Crystal, Symmetry, Case, Functional, Volume [Å³ per atom]
CdCu4S5, R3m, -, PBEsol, 18
WRuO4, P-421m, +1% biaxial strain in the (001) plane, PET-OMat-S (machine-learned potential), 11